DFT results

Crystal  Symmetry  System  Method  Remark  Calculated band gap [eV]
OsSeTe  Pmn2<sub>1</sub>, No. 31  -  r²SCAN  -  0.81
MgO<sub>12</sub>S<sub>3</sub>Te  R3, No. 146  -  HSE06  -  4.89
BiHgOS  C2/m, No. 12  -  r²SCAN+rVV10  -  1.65
FeTiO<sub>3</sub> (ferrous titanate)  P1, No. 1  -  r²SCAN+U+rVV10  -  1.24
NiAs-type CuSn  P6<sub>3</sub>/mmc, No. 194  -  r²SCAN  -  0.00
KLiMoO4  P63  -  r²SCANh  -  5.87
C<sub>4</sub>H<sub>2</sub>S<sub>4</sub>  P1, No. 1  -  rev-vdW-DF2  -  0.47
Pb3Ti4F18  R-3  -  r²SCAN  -  0.64
BO<sub>4</sub>ScV  Pnma, No. 62  -  HSE06  -  3.38
H<sub>2</sub>MgO<sub>2</sub>Sr<sub>2</sub>  I4/mmm, No. 139  -  r²SCAN  -  4.12
AcI<sub>3</sub> (actinium triiodide)  P6<sub>3</sub>/m, No. 176  -  HSE06  -  3.73
TiV<sub>12</sub>  I4/m, No. 87  -  PBE  -  0.00
Co3OF5  P1  -  PBE+U  -  1.22
Ag<sub>2</sub>BrITe<sub>4</sub>  C2, No. 5  -  an optimally tuned hybrid with spin-orbit coupling  -  1.71
BiCaF<sub>7</sub>  Cmcm, No. 63  -  HSE06  -  4.22
KFeSe2  I-42d  -  r²SCAN+rVV10  -  0.84
InS<sub>2</sub>Ta  P6<sub>3</sub>/mmc, No. 194  -  r²SCAN+rVV10  -  0.00
Sr2ScSbO6  P21/c  -  G0W0 with spin-orbit coupling  -  6.57
RbNa5O3  P4/nmm  -  HSE06  -  3.16
Ce<sub>2</sub>N<sub>2</sub>Ni  I4/mmm, No. 139  -  r²SCAN  -  0.00
Na<sub>6</sub>Si<sub>2</sub>O<sub>7</sub> (hexasodium disilicate)  P1, No. 1  -  LDA  -  3.50
Ge<sub>2</sub>HoNbRu<sub>4</sub>  I4<sub>1</sub>/amd, No. 141  without spin polarization  PBE  4f levels left out  0.05
AlGa<sub>2</sub>Te<sub>3</sub>  C2/m, No. 12  -  HSE06  -  1.93
AgNa<sub>2</sub>Sb  F-43m, No. 216  -  HSE06  -  0.29